Simulation summary

With PBEsol, we obtain for the band of the antisymmetric C-H stretch of CH3 bonded to N (the higher in wavenumber of 2 such; one mode per cell) at the reacting site after the step SiMe3(NMe2) → SiMe3* + NMe2* on bare h-La2O3(0001) (in-plane cell area of 1.2 nm²) (remark: the product may have lower forms) an average length of the bonds undergoing the stretching vibration of 1.109 angstrom.
Calculations on the band of the antisymmetric Co-C stretch of CH bonded to two C and Co (one mode per cell) at the reacting site after the step CoCp(CO)2 → Co(C5H5)(CO)* + CO* on adsorbate-free Ru(0001) (in-plane cell area of 1.0 nm²) with PBEsol (remark: the product may have lower forms) yield an average length of the bonds undergoing the stretching vibration of 2.058 angstrom.
With PBEsol, we obtain for the band of the antisymmetric C-H stretch of CH3 bonded to N (the 3rd highest in wavenumber of 3 such; 3 modes per cell) at the reacting site after the step N-H* + Hf(NMe2)4 → N-Hf(NMe2)3* + HNMe2 on a-Si3N4 surface (4.3 NH2 nm⁻², 4.3 NH nm⁻²) (in-plane cell area of 1.2 nm²) (remark: one small patch, and a learned potential made the glass; the product may have lower forms) an average length of the bonds undergoing the stretching vibration of 1.114 angstrom.
Calculations on the band of the Si-O stretch of OH bonded to Si (mixed with the bend of OH bonded to Si; motion of the slab's own bonds; the lower in wavenumber of 2 such; one mode per cell) at the reacting site before the step O-MoOCl3* + H → O-MoOCl2* + HCl (earlier: MoOCl4 binds at O-H and loses Cl as HCl) on hydroxylated (101) face of α-cristobalite SiO2 with 4.9 OH nm⁻² present as single silanols (in-plane cell area of 1.6 nm²) with rev-vdW-DF2 yield an average length of the bonds undergoing the stretching vibration of 1.645 angstrom.
Calculations on the band of the symmetric Si-H stretch of SiH2 bonded to two Ge (one mode per cell) at the reacting site before the step SiH2* → Si* + H2(g) (bridging the two atoms of one dimer (Ge and Ge)) on Si(001)-2×1 with the top layer replaced by Ge, H-covered elsewhere (in-plane cell area of 2.4 nm²) with r2SCAN+rVV10 yield an average length of the bonds undergoing the stretching vibration of 1.483 angstrom and an axial component of the bond's Cartesian interatomic force constant of 17.1 eV/Å².
Calculations on the band of the O-H stretch of hydrogen-bonded OH bonded to Ga and In (one mode per cell) at the reacting site before the step O-ZrCl3* + H2O → O-ZrCl2(OH)* + HCl (earlier: ZrCl4 binds at O-H and loses Cl as HCl) on amorphous InGaZnO4 with 6.9 OH/nm² (in-plane cell area of 1.2 nm²) with r2SCAN+rVV10 (remark: one small patch, and a learned potential made the glass; other bonds also changed, which the equation doesn't show) yield an average length of the bonds undergoing the stretching vibration of 0.982 angstrom, an axial component of the bond's Cartesian interatomic force constant of 39.9 eV/Å² and a H-bond contact distance between H and O of 1.77 angstrom.
Calculations on the band of the C-C stretch of CH bonded to two C and Ir (mixed with the bend of CH bonded to two C and Ir; the higher in wavenumber of 2 such; one mode per cell) at the reacting site after the step RuCp2 → Ru(C5H5)* + C5H5* on Ir(111) covered by a quarter monolayer of fcc-hollow O in a (2×2) structure (in-plane cell area of 1.0 nm²) with PBEsol (remark: the product may have lower forms) yield an average length of the bonds undergoing the stretching vibration of 1.429 angstrom.
Calculations on the band of the Pt-O stretch of O bonded to Mo and Pt (mixed with the skeletal bend at Mo bonded to Cl, two O and three Pt; one mode per cell) at the reacting site after the step MoO2Cl2 → MoO2Cl* + Cl* on adsorbate-free Pt(111) (in-plane cell area of 1.1 nm²) with PBEsol (remark: the product may have lower forms) yield an average length of the bonds undergoing the stretching vibration of 2.106 angstrom.
With PBEsol, we obtain for the band of the O-H stretch of hydrogen-bonded OH bonded to two Al (the 4th highest in wavenumber of 4 such; one mode per cell) at the reacting site after the step O-H* + (O)2HfCl2* → (O)3HfCl* + HCl (earlier: HfCl4 binds at O-H and loses Cl as HCl, then the grafted group loses Cl as HCl to another O-H) on hydroxylated α-Al2O3(0001) surface with 15.3 bridging OH groups per nm² (in-plane cell area of 1.4 nm²) (remark: the product may have lower forms) an average length of the bonds undergoing the stretching vibration of 0.984 angstrom.
Calculations on the band of the Si-N stretch of N bonded to two C, Hf and Si (mixed with the symmetric Si-C stretch of CH3 bonded to Si; one mode per cell) at the reacting site after the step O-H* + SiMe2(NMe2)2 → O-SiMe2(NMe2)* + HNMe2 on hydroxylated (-111)-oriented monoclinic HfO2 surface with 2.3 × 10¹⁴ terminal and 2.3 × 10¹⁴ bridging OH per cm² (in-plane cell area of 1.3 nm²) with rev-vdW-DF2 (remark: the product may have lower forms) yield an average length of the bonds undergoing the stretching vibration of 1.833 angstrom.
With r2SCAN+rVV10, we obtain for the band of the O-H stretch of hydrogen-bonded OH bonded to two Zr (the higher in wavenumber of 2 such; one mode per cell) at the reacting site after the step O-H* + MoO2Cl2 → O-MoO2Cl* + HCl on hydroxylated (001) face of monoclinic-phase ZrO2 with bridge-bonded OH at an areal density of 7.5 nm⁻² (in-plane cell area of 1.1 nm²) (remark: the product may have lower forms) an average length of the bonds undergoing the stretching vibration of 0.980 angstrom, an axial component of the bond's Cartesian interatomic force constant of 40.7 eV/Å² and a H-bond contact distance between H and O of 1.92 angstrom.
Calculations on the band of the C-O stretch of CO bonded to Mo (the 2nd highest in wavenumber of 3 such; one mode per cell) at the reacting site after the step Mo(CO)6 → Mo(CO)5* + CO* on bare W(110) (1.1 nm² cell) with rev-vdW-DF2 (remark: the product may have lower forms) yield an average length of the bonds undergoing the stretching vibration of 1.151 angstrom.
Calculations on the band of the symmetric Mo-C stretch of C bonded to three Mo and O (one mode per cell) at the reacting site after the step W(CO)6 → W(CO)5* + CO* on bare Mo(110) (1.1 nm² cell) with r2SCAN+rVV10 (remark: the product may have lower forms) yield an average length of the bonds undergoing the stretching vibration of 2.106 angstrom, an axial component of the bond's Cartesian interatomic force constant of 9.7 eV/Å² and a fraction of the band's vibrational character from the assigned motion of 68 %.
With r2SCAN+rVV10, we obtain for the band of the antisymmetric Al-N stretch of N bonded to two Al and two C (mixed with the skeletal bend at N bonded to two Al and two C; one mode per cell) at the reacting site after the step SiMe3* → SiMe2* + Me* (earlier: SiMe3(NMe2) dissociates at its bond to NMe2) on bare Al(111) (1.1 nm² cell) (remark: the product may have lower forms) an average length of the bonds undergoing the stretching vibration of 2.001 angstrom, an axial component of the bond's Cartesian interatomic force constant of 5.4 eV/Å² and a fraction of the band's vibrational character from the assigned motion of 55 %.
With PBEsol, we obtain for the band of the antisymmetric Hf-N stretch of N bonded to two C and Hf (mixed with the rock of CH3 bonded to N; symmetric N-C stretch of CH3 bonded to N; one mode per cell) at the reacting site after the step O-H* + Hf(NMe2)4 → O-Hf(NMe2)3* + HNMe2 on Ge(100)-(2×1), with one OH and one H on each dimer, and every OH on the same side of the row (1.3 nm² cell) (remark: another conformer than in r2SCAN+rVV10; the product may have lower forms) an average length of the bonds undergoing the stretching vibration of 2.019 angstrom.
With r2SCAN+rVV10, we obtain for the band of the Mo-Cl stretch of Cl bonded to Mo (mixed with the skeletal bend at Mo bonded to Cl, two O and S; one mode per cell) at the reacting site after the step S-H* + MoO2Cl2 → S-MoO2Cl* + HCl on zinc-blende ZnS(110), with one H2S for each top Zn, a third of them split into SH and H (1.2 nm² cell) (remark: the product may have lower forms) an average length of the bonds undergoing the stretching vibration of 2.270 angstrom and an axial component of the bond's Cartesian interatomic force constant of 14.9 eV/Å².
Calculations on the band of the antisymmetric N-H stretch of weakly hydrogen-bonded NH2 bonded to Ga (one mode per cell) at the reacting site after the step N-H* + HfCl4 → N-HfCl3* + HCl on GaN(10-10) surface with each top-layer Ga capped by one NH2 and each top-layer N by one H (in-plane cell area of 1.0 nm²) with PBEsol (remark: the product may have lower forms) yield an average length of the bonds undergoing the stretching vibration of 1.027 angstrom.